{"formula": "low quartz (silicon dioxide)", "case": "beryllium dopant on a silicon site (BeSi), in its lowest form at each charge", "xc": "r²SCAN", "remark": "the spin is unsure; depends on the cell's size; not checked against measurements", "relaxation volume of the defect with charge 0 [Å3]": 8.9, "biaxial strain coefficient of the formation energy, (001) plane, tensile strain positive, charge state q = 0 [meV/%]": -90, "minimum ∂E_form/∂ε over orientations, uniaxial tension along [100] with lateral relaxation, charge state 0 [meV/%]": -72, "rate of change of the formation energy with uniaxial-stress tensile strain along [100], q = 0, highest value over orientations [meV/%]": 10}
{"formula": "dissociation step *CNH → *NH + *C on the (0001) facet of Co", "xc": "r²SCAN+rVV10//rev-vdW-DF2", "remark": "not checked against measurements", "reaction energy for separately adsorbed reactants and products [eV]": 0.13}
{"formula": "lanthanum- and silicon-doped Pca2_1 ZrO2 with the two dopants on 6.25% and 3.12% of the cation sites respectively and 1.56% of the O sites vacant for charge compensation", "case": "stress-free, one quasi-random Zr29La2SiO63 cell, uniform polarization reversal with oxygen crossing the cation planes, through Pbcm", "xc": "r²SCAN+rVV10", "remark": "not checked against measurements", "ferroelectric switching energy barrier [meV per formula unit]": 120.6, "relative energy of the reversed state (initial state = 0, dopants not redistributed) [meV per formula unit]": 25.2, "P_s along c (ΔP/2) [μC/cm²]": 73.6}
{"formula": "freestanding anatase-phase (I41/amd) TiO2 nanosheet with (112) faces and 6 cation layers", "case": "bare", "xc": "one-shot HSE06 on r²SCAN+rVV10 orbitals and geometries", "remark": "not checked against measurements; the k-mesh can miss a band edge", "ionisation energy (mean of both faces) [eV]": 8.88}
{"formula": "perovskite superlattice with SrTiO3 and BaZrO3 layered parallel to the (111) plane", "case": "3 and 1 cation planes in turn, stress-free, space group P1, pseudocubic axes a ≤ b ≤ c", "xc": "LDA", "remark": "not checked against measurements", "lattice parameter along the a axis [angstrom]": 3.920, "unit-cell dimension b [angstrom]": 3.925, "cell parameter along the c axis [angstrom]": 3.947, "cell volume per formula unit [Å3]": 60.73, "mean angle subtended at a shared anion by adjacent octahedral cations [°]": 169.8, "maximum lattice angle deviation from 90° [°]": 0.1}
{"formula": "diffusion of the Ge interstitial or interstitialcy along the Σ5 (310)[001] symmetric tilt grain boundary in diamond-cubic Si", "case": "charge 0", "xc": "DD-PBE0", "remark": "not checked against measurements", "E_m along [1-30] [eV]": 0.76}
{"formula": "monoclinic HfO2", "sg": "P21/c", "case": "C on O's site, on the O site with 3 Hf neighbours at a mean 2.08 Å, net spin 1 μB at charge +1 and 0 μB at charge 0, in a metastable form at charge 0", "xc": "DD-r²SCAN", "remark": "it has rearranged away from the named sites; one charge is never the lowest (negative U)", "transition level ε(0/+) measured from the VBM [eV]": 3.96, "transition level ε(0/+) measured down from the CBM [eV]": 2.62}
{"formula": "Hf0.5Zr0.5O2:Be (Pca2₁, 3.12% cation-site substitution, 1.56% of O sites vacant for charge balance)", "case": "stress-free, one quasi-random Zr16Hf15BeO63 cell, single domain, axis 1 the long one and 3 along the polarization as counted from fluorite", "xc": "HSE06", "remark": "not checked against measurements", "piezoelectric tensor element e33 [C m⁻²]": -1.15, "piezoelectric tensor element e31 [C m⁻²]": -1.64, "piezoelectric tensor element e32 [C m⁻²]": -1.43, "piezoelectric tensor element e15 [C m⁻²]": -0.25, "piezoelectric tensor element e24 [C m⁻²]": 0.58}
{"formula": "Σ21 (4-21)[11-2] symmetric tilt grain boundary in diamond-cubic Ge", "xc": "HSE06", "remark": "from thin grains and few k-points, so it can be tenths of an eV off", "calculated gap energy E_g [eV]": 0.64, "energy of the highest occupied state relative to the bulk valence-band top [eV]": -0.14, "lowest unoccupied level relative to the bulk conduction band minimum [eV]": -0.21}
{"formula": "the Al vacancy on Ca-terminated C15 Al2Ca(100)", "case": "ideal cut, lowest-energy termination", "xc": "RPBE + transition-state theory with r²SCAN vibrations", "remark": "the same calculation in r2SCAN missed its lab check on pure metals' adatoms; its lowest form is Ca vacancy plus Ca on Al's site; this ideal face wouldn't be stable in equilibrium", "log10 D_slow (defect diffusivity in cm²/s along the slower of two orthogonal surface axes, 300 °C)": -15.3, "base-10 logarithm of the surface mass diffusivity δD in cm³/s for the stoichiometric crystal at 100 °C, along the slower of two orthogonal in-plane directions": -34.1, "base-10 logarithm of the surface mass diffusivity δD in cm³/s for the stoichiometric crystal at 300 °C, along the slower of two orthogonal in-plane directions": -25.5, "base-10 logarithm of the surface mass diffusivity δD in cm³/s for the stoichiometric crystal at 400 °C, along the slower of two orthogonal in-plane directions": -23.1}
{"formula": "amorphous 1:2:1 indium-gallium-zinc oxide", "case": "O atom (bonded to 2 In and 1 Zn at 1.93 to 2.22 Å), defect-free, quenched sample 4", "xc": "r²SCAN", "remark": "such values missed their lab check; a learned potential made the glass", "¹⁷O quadrupolar coupling constant C_Q [MHz]": 2.76, "electric-field-gradient (EFG) asymmetry η": 0.74}
{"formula": "Sc at the Σ9 (114)[1-10] symmetric tilt grain boundary in bcc Mo", "case": "substituting for Mo 2.6 Å from the boundary plane, one solute atom per 0.84 nm²", "xc": "r²SCAN", "remark": "this method missed its lab check", "energy change on moving the solute from a substitutional site in bulk Mo to the segregation site [eV]": -0.03}
{"formula": "O at the coincidence interface of Cu(111) with O-terminated α-Al2O3(0001)", "case": "one solute atom per 0.72 nm², matched at 13:4 surface cells, rotated by 13.9°, Al2O3 strained by -4.2% and -4.2%", "xc": "r²SCAN", "remark": "this method missed its lab check; an idealized interface, with no sites tried inside the Al2O3; the host has moments that may be an artifact; the conductor would break within itself first; the fracture surfaces are metastable; the bare oxygen-rich face may have a lower form", "change in ideal work of separation per segregant atom, Rice-Wang thermodynamic model, segregant on the Cu fracture surface (negative if embrittling) [eV]": -0.97, "ΔW_sep (solute on the Cu fracture surface) [J m-2]": -0.22}
{"formula": "the aqueous cleavage of the Si-Ge bond of SiH3-GeH3 (a cluster model of SiGe) by F⁻", "case": "3 further explicit waters, etchant at 1 mol/L, associative path", "xc": "DLPNO-CCSD(T)/CBS//B3LYP-D4 plus ωB97M-V/SMD solvation", "remark": "this method missed its lab check; the change with temperature is unreliable; ωB97M-V's barriers for Ge and SiGe are far above those from measured etch rates", "log10 of the Eyring rate constant per bond (s⁻¹) at 80 °C and 1 M etchant": -0.2}
{"formula": "WAl5", "sg": "P6322, No. 182", "case": "stoichiometric crystal", "xc": "RPBE + transition-state theory with r²SCAN vibrations", "remark": "the same calculation in r2SCAN missed its lab check on diffusion in compounds; a lower path may exist", "in-plane (basal) diffusion activation energy Q of Al at 300 °C (net atomic transport, not tracer) [eV]": 1.83, "base-10 logarithm of the in-plane (basal) diffusion coefficient of Al for net transport rather than tracer motion, in cm²/s, at 100 °C": -26.0, "base-10 logarithm of the in-plane (basal) diffusion coefficient of Al for net transport rather than tracer motion, in cm²/s, at 300 °C": -17.4, "base-10 logarithm of the in-plane (basal) diffusion coefficient of Al for net transport rather than tracer motion, in cm²/s, at 400 °C": -15.0}
{"formula": "zinc-blende GeSi", "sg": "F-43m", "case": "Re on Si's site, ordered model, charge -1, no free-carrier scattering, 1e20 defects/cm³, 300 K, relaxation-time approximation", "xc": "r²SCAN + T-matrix and Boltzmann transport", "remark": "this method missed its lab check on dopants that give free carriers; the real, disordered material conducts heat much less well", "frequency below which phonons contribute 50% of κ_L [THz]": 1.5, "phonon mean free path (MFP) at which cumulative κ reaches 50% of the total [nm]": 220}